Simulation summary

Calculations on Hf5Si6Ti [C2] with LAK yield a density of states within about 0.4 eV of the Fermi level of 0.312 states/eV per atom.

Calculations on Al4Co7IrTa4 [Fd-3m] (large pair separation) with PBEsol yield a density of states within about 0.4 eV of the Fermi level of 0.634 states/eV per atom, a spin polarisation near the Fermi level of -20.46 %, a net spin moment of the cell of 13.83 μB and a largest spin moment on one atom of 0.986 μB.

With PBEsol, we obtain for RuTi2W [P4/mmm] a lowest optical phonon at the zone centre (negative if imaginary) of 135.4 cm⁻¹.

Calculations on a neutral S vacancy (site 5 of 6) in TiSn3S6Te2 [P3m1] (36-atom cell, from the pure elements) with PET-OMat-S (machine-learned potential) (remark: doubtful: it includes the strain energy of another functional's geometry) yield a formation energy of 1.18 eV.